Computed values

* Ti2Mo in I4/mmm, (001) surface, 9.4 Å film: HSE06 (remark: doubtful: it includes the strain energy of another functional's geometry) surface energy 1.47 J/m2